Calculations on Sb migration by the vacancy mechanism in Sb4Te3 (space group R-3m) (path: the easiest) with r2SCAN+rVV10 on a learned potential's paths yield a migration energy of 1.30 eV.

With r2SCAN with HSE06 band edges, we obtain for substitutional Cl on the O site in Ti3W(PO4)6 (space group R3) (Wyckoff site 9b, x = 0.18, y = 0.72, z = 0.83, growth conditions minimizing the defect formation energy) (remark: further charges may be stable) a defect formation energy at the valence band maximum (q = +1) of -1.09 eV and a defect formation energy at the valence band maximum (q = 0) of 1.80 eV.

Calculations on substitutional vanadium on the Rh site in Sr2RhTaO6 (space group I4/m) with r2SCAN with HSE06 band edges yield a (+2/+1) level relative to the valence band maximum of 1.17 eV, a (+2/+1) level's depth below the conduction band minimum of 1.85 eV, a (+1/0) level relative to the valence band maximum of 1.73 eV, a donor ionization energy (+1/0) of 1.29 eV, an acceptor ionization energy (0/−1) of 2.61 eV and a (0/−1) level's depth below the conduction band minimum of 0.41 eV.

With r2SCAN+rVV10, we obtain for Ti2TaS6 (space group P-31m) a Fermi-level DOS including spin-orbit effects of 0.40 per eV per atom and an atomisation energy per atom including spin-orbit effects of 5.42 eV atom⁻¹.

Calculations on substitutional Co on the Mg site in MgZnSe2 (space group Pmn21) with r2SCAN+rVV10 with HSE06 band edges yield an emission FWHM at 300 K for hole capture in charge state -1 of 0.28 eV.

With HSE06, we obtain for C5H8NO8PSr2 (space group P-1) a theoretical electronic band gap of a single layer of 5.88 eV.

With r²SCAN, we obtain for the (110) surface plane of aluminium nitride (space group P42/mnm) (top layer half a plane of Al2N2, then AlN) a vertical relaxation of surface nitrogen (negative towards the centre of the slab) of -0.10 angstrom and a vertical relaxation of surface aluminum (negative towards the centre of the slab) of -0.31 angstrom.

Calculations on the (10-11) surface of LuH3 (space group P-3c1) (ending in 2 H over H, Lu, LuH3, Lu, 2 H, H, H, 2 H, Lu and LuH2) with r²SCAN yield a γ_surf of 1.16 J/m2.

With r2SCAN+U, we obtain for a random alloy of CaNi0.5Fe0.5Si2O6 (space group C2/c) an average magnitude of the local Fe spin moment (atomic spheres) of 3.45 μ_B and an average magnitude of the local Ni spin moment (atomic spheres) of 1.73 μ_B.

With r²SCAN, we obtain for the (10-1) surface plane of strontium gallate (space group P21/c) (top layer half a plane of Sr, then 2 O) a γ_surf of 1.04 J/m2.

With HSE06, we obtain for S at a substitutional site next to a C self-interstitial in carbon (space group Fd-3m) (remark: the host may rearrange around S_C–C_i(-1); shallow levels aren't counted) a min. stable charge state of -1 e.

Calculations on Ni on Pd's site in PdGeSeS2 (space group C2/m) with r2SCAN+rVV10 with HSE06 band edges yield a (+1/0) level relative to the valence band maximum of 0.16 eV and a donor ionization energy (+1/0) of 1.89 eV.

Calculations on the (001) surface plane of C12H36AgBiI12N4 (space group P-1) (top layer I, then I and H, from the bulk band edges) with HSE06 yield a conduction band minimum below the vacuum level of 3.24 eV.

Calculations on the (10-11) surface plane of MnBe2 (space group P63/mmc) (top layer half a plane of Mn, then 2 Be and, on the other side, top layer half a plane of Mn, then MnBe) with r²SCAN yield a γ_avg of 2.75 J/m2 and an average isotropic surface stress (positive = tensile) of 0.5 N/m.

Calculations on YGG (space group Ia-3d) with r²SCAN yield a formation energy from the elements of -2.82 eV atom⁻¹.

With r2SCAN with HSE06 band edges, we obtain for substitutional N on the O site in barium aluminum borate difluoride (space group P-62c) a 0–0 transition energy for electron capture starting from charge state 0 of 4.82 eV, a Franck-Condon shift dFC for capture of an electron by a center of charge 0 of 1.52 eV, an average phonon energy for electron capture in charge state 0 of 87 meV, a Huang–Rhys factor S (lower bound, electron capture, q = 0) of 17.6, a classical energy barrier to non-radiative electron capture by the defect in charge state 0 of 1.78 eV and an emission peak energy for radiative electron capture in charge state 0 of 3.30 eV.

Calculations on interstitial As diffusion in zinc-blende ZnS (q = +1) with r²SCAN (remark: this method missed its lab check) yield an Em (3D) of 0.75 eV.

With r²SCAN, we obtain for the (110) surface plane of WMo3 (space group P4/mmm) (top layer WMo3, then WMo3) a vertical relaxation of surface tungsten (negative towards the centre of the slab) of -0.12 angstrom and a vertical relaxation of surface molybdenum (negative towards the centre of the slab) of -0.08 angstrom.

With r2SCAN with HSE06 band edges, we obtain for substitutional La on the Hg site in AgHg2AlS4 (space group I-42m) a (+1/0) level relative to the valence band maximum of 1.56 eV and a donor ionization energy (+1/0) of 0.01 eV.

With r2SCAN with HSE06 band edges, we obtain for a missing Ga atom in chalcopyrite InGaP2 (space group I-42d) a (+3/+1) level relative to the valence band maximum of 0.21 eV, a (+3/+1) level's depth below the conduction band minimum of 1.76 eV, a (−2/−3) level relative to the valence band maximum of 1.26 eV and a (−2/−3) level's depth below the conduction band minimum of 0.70 eV.

Calculations on a missing Na atom in Na2HfSi2O7 (space group P-1) (Wyckoff position 2i (0.24, 0.39, 0.11)) with r2SCAN with HSE06 band edges (remark: further charges may be stable) yield a no. of unpaired electrons for defect charge 0 of 1 and a no. of unpaired electrons for defect charge -1 of 0.00.

Calculations on Sr2Ti2O5 (space group Imma) with r²SCAN yield a formation energy from the elements of -3.17 eV atom⁻¹.

Calculations on a neutral missing S atom in palladium thiophosphate (space group P-3m1) (Wyckoff position 2d (1/3, 2/3, 0.6), S-rich conditions) with r2SCAN+rVV10 yield a formation enthalpy of 1.06 eV.

With r²SCAN, we obtain for the (100) surface plane of Sc2PdCu (space group P4/mmm) (top layer PdCu, then 2 Sc) an E_vac − EF of 4.30 eV.